* ordered TiSi0.5Ge0.5 in P2/m, neutral Va_Si, +1.5% biaxial epitaxial strain on (001) (ordered-phase indexing), 24-atom simulation cell: DFT-PBEsol density of states within about 0.4 eV of the Fermi energy 0.728 states/eV per atom